Simulation summary

## amorphous Si3N4 surface with 4.3 NH2 nm⁻² and 4.3 NH nm⁻², reaction N-H* + HfCp(NMe2)3 → N-Hf(C5H5)(NMe2)2* + HNMe2 (HfCp(NMe2)3 = (cyclopentadienyl)tris(dimethylamido)hafnium) at a full inhibitor layer of 2,2,6,6-tetramethyl-3,5-heptanedione (enol) (bound by Hthd + NH2* → C11H19O2* + NH3; 1.7 per nm²), in-plane cell area 1.16 nm², pressure of the gas 10 Pa
transition-state theory on r2SCAN+rVV10 results
remark: not checked against measurements; from a constrained structure, not a true saddle; its edge-sharing tetrahedra may be unusually reactive; one patch of a glass that a learned potential made; the slab has a lower form; with estimated vibrations
activation energy for reaction out of the adsorbed state from the Arrhenius equation at 250 °C: 7.17 eV
log10 of the prefactor of the reaction from the adsorbed state in s⁻¹ at 250 °C: 11.0
log10 of the rate constant from the adsorbed state in s⁻¹ at 250 °C: -58.0
log10 of the reaction probability at 250 °C: -71.1

## a-SiO2 (4.1 OH/nm²), reaction O-H* + Si(nPr)Cl3 → O-Si(nPr)Cl2* + HCl (Si(nPr)Cl3 = trichloro(propyl)silane), in-plane cell area 1.45 nm², pressure of the gas 10 Pa
transition-state theory on rev-vdW-DF2//r2SCAN+rVV10 results
remark: this method missed its lab check on sticking probabilities; one patch of a glass that a learned potential made; the slab has a lower form
activation energy for reaction out of the adsorbed state from the Arrhenius equation at 250 °C: 1.29 eV
log10 of the rate constant from the adsorbed state in s⁻¹ at 250 °C: -1.0
log10 of the rate constant of the reverse reaction in s⁻¹ at 250 °C: -2.8
log10 of the reaction probability at 250 °C: -12.2